First-principles data

transition-state theory on rev-vdW-DF2//r2SCAN+rVV10 run on amorphous SiO2 with 4.1 OH per nm², reaction O-H* + RuO4 → O-RuO3(OH)* at a full inhibitor layer of butanoic acid (bound by nPrCOOH + OH* → C4H7O2* + H2O; 3.4 per nm²), 1.45 nm² cell, gas at 10 Pa (remark: not checked against measurements; an unconfirmed saddle; one patch of a glass that a learned potential made; the slab has a lower form; with estimated vibrations) finished: decadic logarithm of the rate coefficient in s⁻¹ for reaction out of the adsorbed state at 250 °C = -6.8
ωB97M-V//ωB97X-D3(BJ) run on gas-phase reaction e + TiCl2(OH)2 → TiCl(OH)2 + Cl⁺ + 2e (remark: not checked against measurements) finished: thermochemical onset at 0 K = 16.85 eV
transition-state theory on rev-vdW-DF2//r2SCAN+rVV10 run on AlN(0001) with 0.75 ML NH2 + 0.25 ML NH3 on the surface Al atoms, reaction NH2* + aniline → NHPh* + NH3, cell footprint 1.00 nm², gas pressure set to 10 Pa (remark: this method missed its lab check on sticking probabilities; a higher saddle may lie on the way; the polar slab has an unscreened field; the saddle may be that of another motion) finished: Arrhenius activation energy for reaction from the adsorbed state (250 °C) = 1.74 eV, decadic logarithm of the rate coefficient in s⁻¹ for reaction out of the adsorbed state at 250 °C = -4.8, log10(k_rev/s⁻¹) at 250 °C = 4.2, log10 of the fraction of impinging molecules that react at 250 °C = -17.1
scalar-relativistic r2SCAN run on V–Cd pair (neutral atoms, isolated), lowest state found, E_int/V_nn, with V_nn the nuclear repulsion energy (remark: not checked against measurements) finished: screening function Φ(R = 0.25 Å) = 0.177, screening function Φ(R = 0.3 Å) = 0.138, screening function Φ(R = 0.35 Å) = 0.108, screening function Φ(R = 0.4 Å) = 0.0862, screening function Φ(R = 0.45 Å) = 0.0699, screening function Φ(R = 0.5 Å) = 0.0576
HSE06 on r2SCAN geometries run on amorphous In-Ga-Zn oxide (In:Ga:Zn = 1:1:2), O atom (bonded to 4 Zn; 3.98 Å from the defect) at an O vacancy holding two H (charge +2; as one H on metal and a hydroxyl; the missing O was bonded to 2 In and 2 Zn; nearest metals In at 2.0 Å, Zn at 2.5 Å, In at 2.8 Å, Zn at 3.1 Å and Zn at 3.5 Å) (remark: such values missed their lab check; a learned potential made the glass) finished: C_Q(¹⁷O) = 1.94 MHz
r²SCAN run on H interstitial in amorphous In-Ga-O (In:Ga = 1:5), charge state -1, H bonded to two Ga atoms (1.56 and 2.03 Å), closest O 2.32 Å away from H (remark: a learned potential made the glass; this method's wavenumbers just missed their lab check) finished: highest harmonic wavenumber of H = 1900 1/cm, q_Bader(H) = -0.43 e
r2SCAN-D4//ωB97X-D3(BJ) run on H⁻ production by DEA to gas-phase TaO2H with TaO2 as the neutral fragment (remark: not checked against measurements) finished: thermochemical onset at 0 K = 2.26 eV
r2SCAN with HSE06 band edges run on diamond-cubic germanium in #227, Sn_Ge defect, under the most favourable growth conditions for the dopant, Δμ_Sn = 0 eV and Δμ_Ge = 0 eV relative to the elemental phases (remark: an unsure finite-size correction; not checked against measurements) finished: formation energy at the VBM for charge state 0 = 0.30 eV, ΔH_f (E_F = E_VBM + E_g/2) = 0.30 eV
HSE06 ΔSCF on r2SCAN geometries run on 2H-molybdenum disulfide, F_S–C_S, 2H polytype, at the measured lattice, charge -1, atom: Mo with 1 C at 1.99 Å, 1 F at 2.23 Å and 4 S at 2.39 to 2.40 Å, 2.0 Å from the defect (remark: such values missed their lab check, which had only other elements) finished: Mo 3d core-level binding energy shift from the defect-free crystal = -0.33 eV
PBE0-D3(BJ)//ωB97X-D3(BJ) run on the gas-phase dissociative ionization e⁻ + VO2F → VOF⁺ + O + 2 e⁻ (remark: not checked against measurements) finished: thermochemical onset at 0 K = 14.03 eV
r²SCAN run on β-Ga2O3 in C2/m, vacancy of O, on the O site with 3 Ga neighbours at a mean 1.91 Å, net spin 0 μB at charge +2 and 1 μB at charge +1, in a metastable form at charge +2 (remark: one charge is never the lowest (negative U); such values missed their lab check) finished: E_rel (q = +2, from the q = +1 geometry) = 1.69 eV
r²SCAN run on amorphous InGaZnO4 quenched at 3 K/ps, 24 Ga atoms, quenched structure 3, no defects (remark: not checked against measurements; a learned potential made the glass) finished: initial-state contribution to the gallium 1s binding-energy shift, averaged over the 15 atoms bonded to 4 O and referenced to the average of all gallium atoms = 0.01 eV, initial-state contribution to the gallium 1s binding-energy shift, averaged over the 9 atoms bonded to 5 O and referenced to the average of all gallium atoms = -0.01 eV
ωB97M-V/SMD//B3LYP-D4 with 12 explicit outer waters run on [Ru(H2O)6]³⁺(aq) + C6H12NO4⁻(aq) ⇌ [Ru(C6H12NO4)(H2O)2]²⁺(aq) + 4 H2O, ligand, in any protonation state: bicinate (remark: this method missed its lab check; the method's mean absolute error on like measurements is 1.8 log units) finished: base-10 logarithm of the binding constant K at 25 °C = 17.1, Δ_rG⦵(25 °C) = -97.8 kJ/mol
scalar-relativistic r2SCAN run on Ca–Ba pair (neutral atoms, isolated), positive sign corresponds to δ+ on Ba, lowest electronic state obtained (remark: the basis may hold a barely bound electron too tightly) finished: dipole moment function μ(R) at R = 0.6 Å = -4.31 D
ωB97X-D3(BJ) run on gaseous Re(OH)3⁻, quartet, anion of: trihydroxorhenium finished: minimum center–ligand bond length r(Re–O) = 1.952 angstrom, maximum Re–O distance (central atom to ligand) = 2.003 angstrom, minimum O-Re-O angle = 81 degrees, θ_max(O–Re–O) = 146 degrees
r2SCAN+rVV10 run on tetragonal (P42/nmc) ZrO2, clamped to the polar phase's (001) plane at +2% biaxial strain, in its own lowest orientation (remark: the tetragonal cell is distorted, and is tetragonal only on average) finished: V/N_cation = 35.23 Å³, mean in-plane stress (tensile positive) = 0.4 GPa